Rb2TiO3 [Cmce], (010) surface
functional: r2SCAN meta-GGA
E_surf: 0.20 J/m2

V3Re4Al [I4/mmm], (211) surface
functional: r2SCAN meta-GGA
E_surf: 3.44 J/m2

orthorhombic Ba3OSi [Pnma], (0 0 1) face
functional: r²SCAN+rVV10
E_surf: 0.36 J/m2

orthorhombic Cu3Ni [Cmmm], (1 1 2) face, spin-restricted
functional: RPBE
E_surf: 1.33 J/m2

orthorhombic Mg3O4Zn [Cmmm], (2 0 1) face
functional: r2SCAN meta-GGA
E_surf: 1.02 J/m2

rhombohedral N5Ta4Ti [R-3m], (01-18) face
functional: r2SCAN meta-GGA
E_surf: 2.70 J/m2

orthorhombic Ni3Th [Pmma], (2 0 1) face, spin-restricted
functional: r²SCAN+rVV10
E_surf: 2.00 J/m2

NaAgBeSiS4 [I-4], (301) surface
functional: r2SCAN meta-GGA
E_surf: 0.44 J/m2

Ba2BeSb2 [Ibam], (100) surface
functional: r²SCAN+rVV10
E_surf: 0.41 J/m2

cubic Au3Te4V [P-43m], (1 1 1) face
functional: r²SCAN+rVV10
remark: may be polar
E_surf: 0.45 J/m2

La2Ti3O9 [P-3c1], (01-13) surface
functional: r2SCAN meta-GGA
E_surf: 1.13 J/m2

orthorhombic Ca3Ge5Lu2 [Pnma], (3 1 0) face
functional: r2SCAN meta-GGA
E_surf: 0.88 J/m2

triclinic Hg4O25Ta4Ti6 [P-1], (1 0 0) face
functional: r²SCAN+U
E_surf: 0.50 J/m2

GaAl3Sb4 [I-42m], (110) surface
functional: r2SCAN meta-GGA
E_surf: 0.62 J/m2

LiNdS2 [R-3m], (0001) surface, another cut
functional: r²SCAN+rVV10
remark: may be polar
E_surf: 1.25 J/m2

HfBi2 [Pnnm], (110) surface
functional: r²SCAN+rVV10
E_surf: 0.91 J/m2